Cr4Zn2CAs in P-3m1; PBEsol; crystal density: 7.432 g/cc; nearest-neighbor distance averaged over all atoms: 2.295 Å; lattice parameter a: 2.779 Å; unit-cell edge length c: 14.22 Å; avg. NN distance at the As site (6 neighbors): 2.455 Å
MnCo₂Al₃ intermetallic in P4/mmm; MACE-MPA-0 (machine-learned potential); lowest zone-center optical phonon frequency (negative if imaginary): 144.0 cm^-1
As1 Ga6 P2 Sb3 in P3m1; PBEsol; formation energy per atom: -0.17 eV/atom
Li₂ThBi₂ intermetallic in P3̄m1, under 1 GPa pressure; LDA (VWN); CBM effective mass: 0.35 mₑ
As1 C1 Hf2 in P6₃/mmc, +2% biaxial strain parallel to (0001); PBEsol+SOC; density of states N(E) averaged over approximately E_F ± 0.2 eV: 0.492 states/eV per atom; energy relative to the unstrained structure: 9.579 meV atom⁻¹; mean in-plane normal stress in the tension-positive convention: 5.126 GPa
HfZrNiCo intermetallic in F4̄3m; MACE-MPA-0 (machine-learned potential); formation energy per atom: -0.35 eV/atom
YVS4 in I41/a; PET-OMAD-S (machine-learned potential) (remark: without LO-TO splitting); maximum zone-center phonon frequency (no LO-TO splitting): 458 cm^-1
CaLa2SnO6 in R-3; evGW0@r2SCAN; computed direct gap E_g,dir: 7.021 eV